First-principles data

formula & space group & functional & calculated band gap [eV] \\
\hline
rhombohedral ClF$_{3}$Sr$_{2}$ & R3m, #160 & HSE06@PBE & 7.42 \\
tetragonal CoGeRuSi & P4mm, #99 & DFT (PBEsol) & 0.00 \\